Computed values

| Compound | Symmetry | Case | Functional | Remark | Result |
|---|---|---|---|---|---|
| Mo2Se3Te | #2 | - | r²SCAN+D3(BJ) | - | N(E) within ~0.4 eV of EF 0.269 states/eV per atom |
| Ca3Ni7Si2 | #12 | substitutional La impurity at the Ca site (16-fold site), 1 out of 9 | PBEsol | - | N(E) within ~0.4 eV of EF 0.565 states/eV per atom |
| MoCoNi2Si5 | #119 | substitutional Ti impurity at the Mo site, 1 out of 5 | PBEsol | - | N(E) within ~0.4 eV of EF 0.419 states/eV per atom |
| Pd2Ag7 | #162 | substitutional Au impurity at the Ag site (next to 10 Ag and 2 Pd), 1 out of 21 | SG4 | doubtful | N(E) within ~0.4 eV of EF 0.359 states/eV per atom |
| Hf6CN | #163 | substitutional Zr impurity at the Hf site, 1 out of 24 | HSE06 | - | N(E) within ~0.4 eV of EF 0.524 states/eV per atom |
| TiMoC | #160 | neutral missing Ti atom (site 1 of 2), 24 atoms per supercell | r²SCAN | - | N(E) within ~0.4 eV of EF 0.676 states/eV per atom |
| HfZrTi2N4 | #123 | substitutional Mo impurity at the Ti site, 1 out of 8 | MS2 | - | N(E) within ~0.4 eV of EF 0.442 states/eV per atom |
| WMo9Ge6 | #5 | - | r²SCAN | - | N(E) within ~0.4 eV of EF 0.639 states/eV per atom |
| Sc8N5 | #166 | neutral Sc interstitial, 52 atoms per supercell | r²SCAN | - | N(E) within ~0.4 eV of EF 0.403 states/eV per atom |
| Ca3GaN | Pm-3m | O substituting for N, 1 in 7 | LDA | doubtful: the average over energy may be far from the value at the Fermi level itself, and can even change the other way | N(E) within ~0.4 eV of EF 0.700 states/eV per atom |
| WMn2 | #227 | substitutional Ti impurity at the Mn site, 1 out of 16 | r²SCAN+rVV10 | - | N(E) within ~0.4 eV of EF 1.239 states/eV per atom |
| HfZrMoN3 | #187 | neutral missing N atom (next to 3 Hf and 3 Zr), 48 atoms per supercell | r²SCAN | - | N(E) within ~0.4 eV of EF 0.511 states/eV per atom |
| Nb5Si3 | Fmmm | Mg substituting for Nb (11-fold site), 1 in 20 | r²SCAN+SOC | - | N(E) within ~0.4 eV of EF 0.359 states/eV per atom |
| Fe3Co | #129 | neutral missing Fe atom (site 2 of 3), 32 atoms per supercell | r²SCAN | - | N(E) within ~0.4 eV of EF 0.484 states/eV per atom; spin polarization near the Fermi level -47.35 %; cell spin magnetic moment 76.81 μ_B; largest local magnetic moment (spin contribution) 3.005 μ_B |
| CuCo2Te4 | #141 | substitutional Sb impurity at the Te site, 1 out of 16 | PBEsol | - | N(E) within ~0.4 eV of EF 0.419 states/eV per atom |
| NaBa3Ru2O9 | P-3m1 | Sr substituting for Ba (site 1 of 2), 1 in 6 | vdW-DF | - | N(E) within ~0.4 eV of EF 0.648 states/eV per atom |
| Ti3Mo3Ge2Si | P31m | neutral Mo vacancy, 27-atom cell | HISS | - | N(E) within ~0.4 eV of EF 0.426 states/eV per atom |
| BaOs4Sb12 | Im-3 | neutral Xe interstitial, 34-atom cell | BEEF-vdW | doubtful: the cell, or its vacuum, may be too small for this result | N(E) within ~0.4 eV of EF 0.348 states/eV per atom |
| V4AgAuS8 | Cm | - | rSCAN | - | N(E) within ~0.4 eV of EF 0.570 states/eV per atom |
| Pt2NiCu5 | #55 | neutral Cu on the Ni site, 32 atoms per supercell | HSE06 | - | N(E) within ~0.4 eV of EF 0.351 states/eV per atom |
| Hf4Sb2AsP | #164 | - | BLYP | doubtful | N(E) within ~0.4 eV of EF 0.277 states/eV per atom |
| Mg3Pd2AuGa3 | P-62m | neutral Au-on-Ga antisite, 27-atom cell | r²SCAN+SOC | - | N(E) within ~0.4 eV of EF 0.312 states/eV per atom |
| In5As3Sb2 | C2/m | neutral H interstitial, 30-atom cell | r²SCAN+D4 | - | N(E) within ~0.4 eV of EF 0.442 states/eV per atom |
| Ca2Cu4GaSi3 | #115 | neutral Ca on the Cu site (site 1 of 3), 30 atoms per supercell | r²SCAN | - | N(E) within ~0.4 eV of EF 0.362 states/eV per atom |
| Hf5Al11 | P4mm | neutral H interstitial, 32-atom cell | rev-vdW-DF2 | - | N(E) within ~0.4 eV of EF 0.348 states/eV per atom |
| TiNbCSn | P-6m2 | Pb substituting for Sn (next to 6 Nb and 6 Sn), 1 in 8 | PBEsol | - | N(E) within ~0.4 eV of EF 0.527 states/eV per atom |
| CuSnBiTe3 | #11 | - | PBEsol | - | N(E) within ~0.4 eV of EF 0.261 states/eV per atom |
| TiPd2Zn | I4/mmm | Zr substituting for Ti, 1 in 8 | r²SCAN | doubtful: the average over energy may be far from the value at the Fermi level itself, and can even change the other way | N(E) within ~0.4 eV of EF 0.705 states/eV per atom |
| W7Mo | Im-3m | neutral Mo vacancy, 32-atom cell | PBEsol | - | N(E) within ~0.4 eV of EF 0.482 states/eV per atom |
| β-Ti3Au | Pm-3n | Cu substituting for Ti, 1 in 24 | vdW-DF | - | N(E) within ~0.4 eV of EF 1.126 states/eV per atom |
| RhAg7 | #225 | - | HSE06 | - | N(E) within ~0.4 eV of EF 0.312 states/eV per atom |
| Sc5Sn3 | #193 | substitutional Bi impurity at the Sn site, 1 out of 12 | mBEEF | - | N(E) within ~0.4 eV of EF 0.697 states/eV per atom |